Calculated properties

Formula, Symmetry, System, Method, Remark, Result
amorphous form of InGaZnO4, -, "O atom (bonded to 1 In, 1 Ga and 1 Zn; 2.73 Å from the defect) at interstitial H (charge -1; as H on metal; nearest metals Zn at 1.6 Å, In at 2.0 Å, Zn at 2.5 Å, Zn at 2.5 Å and Ga at 3.0 Å)", LAK on r2SCAN geometries, "such values missed their lab check; a learned potential made the glass; usually not the lowest form at this charge; the sign means little, as η is near 1", ¹⁷O quadrupolar coupling constant C_Q -4.31 MHz
"C dangling bond (backed by three C, a C on a Si site of the top layer) with P in place of the C near the interface of SiO2 on the polar faces of 4H-SiC (model 4)", -, "d = 1.1 Å into 4H-SiC, interface 1: SiO2/Si-face 4H-SiC(0001)", HSE, one site in one model, "total spin magnetisation in charge state +1 1 μB; nearest-neighbour distance of the P atom (P–C), q = +1 1.8 Å; IAO partial charge on P (charge state +1) 1.02 e; peak single-atom spin from Hirshfeld population analysis, on P, in the +1 charge state 0.54 μB"
adsorbate-free Ru(0001), -, "C atom (in C10H10ClHf; bonded to H, 2 C and Hf; one of 8 alike) of reacted HfCp2Cl2 (split into C10H10ClHf (on Ru) and Cl (on Ru)), θ = 0.99 nm⁻²", r2SCAN ΔSCF on r2SCAN+rVV10 geometries, "not checked against measurements; other products may be lower; a charge-transfer final state, so the main line may lie higher", "core-level C 1s binding-energy shift (relative to C bonded to H, 2 C and Hf in gaseous HfCp2Cl2, after adding the adsorbate-free surface's work function) -0.82 eV; final-state (screening) part of the C 1s shift (relative to C bonded to H, 2 C and Hf in gaseous HfCp2Cl2, after adding the adsorbate-free surface's work function) -2.02 eV"
GeI4 on an otherwise clean Cu(111) surface, -, "coverage 1.14 per nm², reacted: split into GeI (on Cu) and 3 × I (on Cu), 3 Ge-I bonds opened", r2SCAN+rVV10, -, shortest I-Cu bond length between adsorbate and surface 2.62 Å; shortest Ge-Cu bond length between adsorbate and surface 2.37 Å
post-reaction complex for the gas-phase ligand metathesis MoI4 + Al(CH3)3 → Mo(CH3)I3 + Al(CH3)2I, -, spin multiplicity 3, ωB97X-D3(BJ), -, Al-I internuclear distance for the bond formed in going from reactants to products 2.60 Å; bond order (Mayer) of the Al–I bond formed on going from reactants to products 0.65
Ta, #229, Cr on Ta's site at the top of the slip by 1/2[1-11] on (110), r²SCAN, -, magnetic moment of Cr at the site nearest the fault plane 2.41 μB; local magnetic moment on Cr in the bulk-like region away from the fault 2.48 μB
an adatom of Cl on free-standing monolayer GaSe, -, -, rev-vdW-DF2, such values missed their lab check, E(0/+1) - E_VBM 1.01 eV; donor ionization energy (0/+1) 0.86 eV; vacuum-referenced (+1/0) charge transition level -5.01 eV; acceptor ionization energy (-1/0) 1.04 eV; E_CBM - E(-1/0) 0.82 eV; vacuum-referenced (0/-1) charge transition level -4.98 eV
isolated neutral Rb–Cs atom pair, -, "zero of energy at infinitely separated atoms, lowest electronic state obtained", scalar-relativistic LDA, not checked against measurements, V(r = 0.35 Å) 7964.5 eV; V(r = 0.4 Å) 5458.2 eV; V(r = 0.45 Å) 3885.7 eV; V(r = 0.5 Å) 2875.8 eV; V(r = 0.6 Å) 1679.1 eV; V(r = 0.7 Å) 1000.2 eV
adsorbate-free Ir(111), -, "Cl atom (in CH3Cl2Si; bonded to Si, and to Ir of the surface) of reacted SiMeCl3 (split into CH3Cl2Si (on Ir) and Cl (on Ir)), θ = 0.98 nm⁻²", RPBE ΔSCF on r2SCAN+rVV10 geometries, not checked against measurements; other products may be lower, "core-level Cl 2p3/2 binding-energy shift (relative to Cl bonded to Si in gaseous SiMeCl3, after adding the adsorbate-free surface's work function) -1.99 eV"
gas-phase EI fragmentation SnOF2 + e⁻ → [SnOF]⁺ + F + 2e⁻, -, -, r2SCAN-D4//ωB97X-D3(BJ), not checked against measurements; a ground state's spin is unsure, thermodynamic threshold energy at 0 K 13.80 eV
"adsorption system of SiH2Cl2 on hydroxylated In2O3(111) (bixbyite), 3.4 bridging OH nm^-2", -, "intact molecule, surface coverage 0.56 nm^-2", rev-vdW-DF2//r2SCAN+rVV10, not checked against measurements; a bond of the surface opens, E_ad (negative values indicate attraction to the surface) -1.39 eV
"magnesium-doped HfO2 in the polar Pca2_1 phase, Mg on 3.12% of cation sites with compensating V_O on 1.56% of O sites", -, "(111) epitaxial film, -3% biaxial strain, alloy modeled by one Hf31MgO63 SQS", LDA, not checked against measurements, a lattice parameter 5.109 Å; lattice constant b 4.933 Å; unit-cell parameter c 4.962 Å